r2SCAN meta-GGA gives an isolated Ba solute atom in Nb6Zn7 (space group R-3m, rhombohedral) (remark: it replaces Nb) an enthalpy of dissolution per solute atom at saturation of 3.61 eV and a volume change of 16.2 Å³ per solute atom.
r2SCAN meta-GGA predicts that dilute O_B in AlB2-type ZrB2 has an enthalpy of dissolution per solute atom at saturation of 5.50 eV, a volume change of 5.2 Å³ per solute atom and a strongest solute–vacancy binding energy among neighboring sites of 2.39 eV.
r2SCAN meta-GGA gives an isolated Fe solute atom in ZrCu4Ag (space group F-43m, cubic) (remark: it replaces Cu) an enthalpy of dissolution per solute atom at saturation of 0.65 eV, a volume change of 1.5 Å³ per solute atom and a magnetic moment of the solute atom of 2.8 μ_B.
r2SCAN meta-GGA gives a dilute Sn solute in V8C7 (space group P4332) (remark: it replaces V) an enthalpy of dissolution per solute atom at saturation of 4.87 eV and a volume change of 6.3 Å³ per solute atom.
r2SCAN meta-GGA gives an isolated Ni solute atom in Zr2TaRu5Si2 (space group P4/mbm, tetragonal) (remark: it replaces Ru) an enthalpy of dissolution per solute atom at saturation of 0.13 eV, a volume change of -3.2 Å³ per solute atom and a magnetic moment of the solute atom of 0.4 μ_B.
r2SCAN meta-GGA predicts that a dilute S solute in rock-salt TiN (space group Fm-3m) (remark: it replaces N) has an enthalpy of dissolution per solute atom at saturation of 2.58 eV and a volume change of 11.2 Å³ per solute atom.
r2SCAN meta-GGA gives an isolated Cu solute atom in Co7NiSi16 (space group Fm-3m, cubic) (remark: it replaces Ni) an enthalpy of dissolution per solute atom at saturation of 0.00 eV and a volume change of 2.5 Å³ per solute atom.
r2SCAN meta-GGA predicts that an isolated Ag solute atom in W2N (space group P63/mmc, hexagonal) (remark: it replaces W) has an enthalpy of dissolution per solute atom at saturation of 2.00 eV and a volume change of 1.2 Å³ per solute atom.
r2SCAN meta-GGA predicts that an isolated W solute atom in IrO2 (space group P42/mnm, tetragonal) (remark: it replaces Ir) has an enthalpy of dissolution per solute atom at saturation of 1.41 eV and a volume change of 2.6 Å³ per solute atom.
r2SCAN meta-GGA gives a dilute Si solute in L12 CrPt3 (space group Pm-3m) (remark: it replaces Pt) an enthalpy of dissolution per solute atom at saturation of 1.04 eV and a volume change of -2.2 Å³ per solute atom.
r2SCAN meta-GGA predicts that an isolated Sn solute atom in Hf2Ga3 (space group Fdd2, orthorhombic) (remark: it replaces Ga) has an enthalpy of dissolution per solute atom at saturation of 0.43 eV and a volume change of 7.8 Å³ per solute atom.
r2SCAN meta-GGA gives a dilute Ca solute in AlTiN2 (space group P4/mmm) (remark: it replaces Al) an enthalpy of dissolution per solute atom at saturation of -1.28 eV and a volume change of 8.4 Å³ per solute atom.
r2SCAN meta-GGA gives a dilute V solute on Mo's site in Mo2N (space group I41/amd) an enthalpy of dissolution per solute atom at saturation of 0.50 eV and a volume change of -2.6 Å³ per solute atom.
r2SCAN meta-GGA predicts that an isolated Si solute atom in Sc3In (space group Pm-3m, cubic) (remark: it replaces In) has an enthalpy of dissolution per solute atom at saturation of 0.78 eV and a volume change of -11.5 Å³ per solute atom.
r2SCAN meta-GGA predicts that an isolated W solute atom in MoRu7 (space group P-6m2, hexagonal) (remark: it replaces Mo) has an enthalpy of dissolution per solute atom at saturation of 0.00 eV and a volume change of 0.3 Å³ per solute atom.
r2SCAN meta-GGA predicts that an isolated W solute atom in Ru9Zn7Sb8 (space group Fm-3m, cubic) (remark: it replaces Sb) has an enthalpy of dissolution per solute atom at saturation of 0.24 eV and a volume change of -5.4 Å³ per solute atom.
r2SCAN meta-GGA gives an isolated Si solute atom in ZrIn3 (space group I4/mmm, tetragonal) (remark: it replaces In) an enthalpy of dissolution per solute atom at saturation of 0.76 eV and a volume change of -8.6 Å³ per solute atom.
r2SCAN meta-GGA gives an isolated As solute atom in B20 MnSi (space group P213, cubic) (remark: it replaces Si) an enthalpy of dissolution per solute atom at saturation of 1.00 eV, a volume change of 2.2 Å³ per solute atom and a magnetic moment of the solute atom of -0.1 μ_B.
r2SCAN meta-GGA predicts that an isolated Ga solute atom in Zr2Si (space group I4/mcm, tetragonal) (remark: it replaces Si) has an enthalpy of dissolution per solute atom at saturation of 0.00 eV and a volume change of 2.9 Å³ per solute atom.
r2SCAN meta-GGA gives a dilute Si solute in orthorhombic NiGe (space group Pnma) (remark: it replaces Ge) an enthalpy of dissolution per solute atom at saturation of 0.18 eV and a volume change of -2.7 Å³ per solute atom.
r2SCAN meta-GGA predicts that a dilute F solute on C's site in W2C (space group Pbcn) has an enthalpy of dissolution per solute atom at saturation of 5.51 eV and a volume change of 6.0 Å³ per solute atom.
r2SCAN meta-GGA gives an isolated Si solute atom in monoclinic Cu6Sn5 (remark: it replaces Sn) an enthalpy of dissolution per solute atom at saturation of 0.88 eV and a volume change of -8.6 Å³ per solute atom.
r2SCAN meta-GGA predicts that an isolated Hf solute atom in YSi2 (space group P6/mmm, hexagonal) (remark: it replaces Y) has an enthalpy of dissolution per solute atom at saturation of 1.31 eV and a volume change of -9.0 Å³ per solute atom.
r2SCAN meta-GGA predicts that an isolated Mo solute atom in Ni2Si (space group Pnma, orthorhombic) (remark: it replaces Ni) has an enthalpy of dissolution per solute atom at saturation of 0.90 eV and a volume change of 7.6 Å³ per solute atom.